Computed values

Ag(C2O4)2(H2O)³⁻ (aq), tetrahedral, singlet, ligand bound by 3 carboxyl O; ligand, in any protonation state: oxalate
functional: ωB97M-V/SMD//B3LYP-D4 with 12 explicit outer waters
total intrinsic atomic orbital charge on the outer waters: -0.67 e

[Co(C6H6NO6)(H2O)2]⁻ anion in water, octahedral, quartet, ligand bound by 1 amine N and 3 carboxyl O; ligand, in any protonation state: nitrilotriacetate
functional: ωB97M-V/SMD//B3LYP-D4 with 12 explicit outer waters
total intrinsic atomic orbital charge on the outer waters: -0.30 e

[Sb(C2H4NO2)(OH)5]⁻ anion in water, octahedral, singlet, ligand bound by 1 amine N; ligand, in any protonation state: glycinate
functional: ωB97M-V/SMD//B3LYP-D4 with 12 explicit outer waters
total intrinsic atomic orbital charge on the outer waters: -0.28 e

aqueous [AsO(C2H4NO2)2(OH)2]⁻, trigonal bipyramidal, singlet, ligand bound by 2 amine N; ligand, in any protonation state: glycinate
functional: ωB97M-V/SMD//B3LYP-D4 with 12 explicit outer waters
total intrinsic atomic orbital charge on the outer waters: -0.39 e

[MoO(C2H6O7P2)(OH)(H2O)2]⁰(aq), octahedral, doublet, ligand bound by 2 phosphoryl O, protonated at alcohol O and phosphoryl O ×2; ligand, in any protonation state: 1-hydroxyethane-1,1-diphosphonate
functional: ωB97M-V/SMD//B3LYP-D4 with 12 explicit outer waters
total intrinsic atomic orbital charge on the outer waters: 0.25 e

aqueous [TiO(C2H5NO2)2(H2O)3]²⁺, octahedral, singlet, ligand bound by 2 carboxyl O, protonated at amine N ×2; ligand, in any protonation state: glycinate
functional: ωB97M-V/SMD//B3LYP-D4 with 12 explicit outer waters
total intrinsic atomic orbital charge on the outer waters: 0.45 e

[Ru(SO4)2(H2O)4]2- (solvent: water), octahedral, singlet, ligand bound by 2 sulfuryl O; ligand, in any protonation state: sulfate
functional: ωB97M-V/SMD//B3LYP-D4 with 12 explicit outer waters
total intrinsic atomic orbital charge on the outer waters: -0.32 e

aqueous-phase [La(H3SiO4)(OH)(H2O)6]+, square antiprismatic, singlet, ligand bound by 1 O, protonated at O ×3; ligand, in any protonation state: silicate
functional: ωB97M-V/SMD//B3LYP-D4 with 12 explicit outer waters
total intrinsic atomic orbital charge on the outer waters: 0.18 e

aqueous [Ce(C3H6NO2)(H2O)7]²⁺, capped square antiprismatic, doublet, ligand bound by 1 amine N and 1 carboxyl O; ligand, in any protonation state: L-alaninate
functional: ωB97M-V/SMD//B3LYP-D4 with 12 explicit outer waters
total intrinsic atomic orbital charge on the outer waters: 0.39 e

aqueous-phase [Cr(H2PO4)2(H2O)4]+, octahedral, quartet, ligand bound by 2 phosphoryl O, protonated at phosphoryl O ×4; ligand, in any protonation state: phosphate
functional: ωB97M-V/SMD//B3LYP-D4 with 12 explicit outer waters
total intrinsic atomic orbital charge on the outer waters: 0.57 e

aqueous-phase [Mn(C2O4)(H2O)4]+, octahedral, quintet, ligand bound by 2 carboxyl O; ligand, in any protonation state: oxalate
functional: ωB97M-V/SMD//B3LYP-D4 with 12 explicit outer waters
total intrinsic atomic orbital charge on the outer waters: 0.51 e

aqueous-phase [Mn(C6H5O2)(H2O)4]+, octahedral, sextet, ligand bound by 1 phenolic O and 1 phenolic OH, protonated at coordinated phenolic O; ligand, in any protonation state: catecholate
functional: ωB97M-V/SMD//B3LYP-D4 with 12 explicit outer waters
total intrinsic atomic orbital charge on the outer waters: 0.25 e

[Mn(C2H5NO2)(OH)(H2O)4]2+ cation in aqueous media, octahedral, quintet, ligand bound by 1 carboxyl O, protonated at amine N; ligand, in any protonation state: glycinate
functional: ωB97M-V/SMD//B3LYP-D4 with 12 explicit outer waters
total intrinsic atomic orbital charge on the outer waters: 0.54 e

[Sc(C2H5O7P2)(H2O)4]⁰(aq), pentagonal bipyramidal, singlet, ligand bound by 3 phosphoryl O, protonated at alcohol O and phosphoryl O; ligand, in any protonation state: 1-hydroxyethane-1,1-diphosphonate
functional: ωB97M-V/SMD//B3LYP-D4 with 12 explicit outer waters
total intrinsic atomic orbital charge on the outer waters: 0.12 e